compound & symmetry & theory & remark & energy of mixing from Na2LaBiS4 and Na2LaBiSe4 in the P2/m structure [meV/atom] \\
\hline
Bi1 La1 Na2 S2 Se2 & No. 10 & r²SCAN+D4 & doubtful: it includes the strain energy of another functional's geometry & 21.25 \\